compound & symmetry & system & functional & remark & surface formation energy [J m⁻²] \\
\hline
Zr3SnO8 & P1 & (11-1) surface & DFT (r2SCAN) & - & 1.3 \\
HfRh$_{2}$Au & P4/mmm & (110) face & DFT (r2SCAN) & - & 2.2 \\
ZrNiBC & P4/nmm & (112) face, no spin & DFT (r2SCAN) & - & 2.2 \\
Ba$_{2}$NiWO$_{6}$ & Fm$\bar{3}$m & (100) face & r2SCAN+U+rVV10 & - & 1.5 \\
rock-salt SnAs & Fm$\bar{3}$m & (110) face & DFT (r2SCAN) & - & 0.5 \\
Li$_{2}$RhGa & F$\bar{4}$3m & (331) face & DFT (PBEsol) & - & 1.2 \\
Ag$_{16}$Cu$_{8}$PtO$_{4}$(PO$_{4}$)$_{7}$ & P1 & (100) face & DFT (r2SCAN) & perhaps lowered by a distortion & 0.4 \\
Gd3Y13O24 & P1 & (1-31) surface & DFT (r2SCAN) & - & 1.1 \\
Tm$_{6}$CoBi$_{2}$ & P$\bar{6}$2m & (11$\bar{2}$0) face & DFT (r2SCAN) & - & 1.0 \\
Mn3SnC & Pm-3m & (310) surface & DFT (r2SCAN) & - & 1.5 \\
NaTaN2 & R-3m & (0001) surface & DFT (r2SCAN) & - & 1.2 \\
Sc$_{3}$Ni$_{2}$In$_{3}$ & P$\bar{6}$2m & (11$\bar{2}$1) face, no spin & DFT (r2SCAN) & - & 1.2 \\
Nd2GaTe & R-3m & (10-11) surface & DFT (r2SCAN) & - & 0.8 \\
LaMg5Ga2 & Immm & (010) surface & r2SCAN+rVV10 & - & 0.9 \\
raspite-type PbWO$_{4}$ & - & (10$\bar{1}$) face & DFT (r2SCAN) & - & 0.5 \\
YPd$_{2}$Si$_{2}$ & I4/mmm & (114) face & r2SCAN+rVV10 & - & 1.8 \\